Simulation summary

DFT (r2SCAN) run on Mg2NiRhGe2 [Ibam, No. 72] finished: permittivity at 633 nm (ε1) = -1.1, permittivity at 633 nm (ε2) = 13
DFT (r2SCAN) run on BaLaRuIn2 [P4/mmm] finished: permittivity at 633 nm (ε1) = 7.4, permittivity at 633 nm (ε2) = 13
DFT (r2SCAN) run on AgZn4Al7 [P-3m1, No. 164] finished: permittivity at 633 nm (ε1) = -35, permittivity at 633 nm (ε2) = 29
DFT (r2SCAN) run on CuPtSnS4 [Imma, No. 74] finished: permittivity at 633 nm (ε1) = 10, permittivity at 633 nm (ε2) = 7.9